Computed values

Calculations on Si6As8Se3 [P3m1] with HSE06 with spin-orbit coupling where it matters, over all directions yield a CBM effective mass of 0.35 m₀. Calculations on AgInAlOF5 [Imma] with r²SCAN+rVV10, without spin-orbit coupling, over all directions yield a CBM effective mass of 0.54 m₀. With HSE06 with spin-orbit coupling where it matters, we obtain for HgGeF6 [R-3] a CBM effective mass of 0.57 m₀. Calculations on Bi2HfO4Se [P21/c] with r²SCAN+rVV10, without spin-orbit coupling, over all directions yield a CBM effective mass of 0.24 m₀. Calculations on thallium trifluoride [R-3c] with r²SCAN, without spin-orbit coupling, over all directions yield a CBM effective mass of 0.49 m₀. With HSE06 with spin-orbit coupling where it matters, over all directions, we obtain for Ca2HfSnN4 [C2/m] a CBM effective mass of 0.45 m₀. Calculations on MgCdZn2Te4 [I-42m] (carriers: both) with HSE06 with spin-orbit coupling where it matters, over all directions yield a CBM effective mass of 0.14 m₀. Calculations on MnSiB [I4mm] with HSE06 with spin-orbit coupling where it matters, over all directions yield a CBM effective mass of 0.65 m₀. With r²SCAN+rVV10, we obtain for Sr3PbS4 [Pm-3m] a CBM effective mass of 0.24 m₀. Calculations on Zn2BeSe2Br2 [P-4m2] with DFT-r2SCAN yield a CBM effective mass of 0.26 m₀. Calculations on double perovskite Tl2NiMnO6 with r²SCAN+U, without spin-orbit coupling, over all directions yield a CBM effective mass of 0.30 m₀. With HSE06 with spin-orbit coupling where it matters, over all directions, we obtain for AgZn2AlSe4 [I-42m] a CBM effective mass of 0.16 m₀.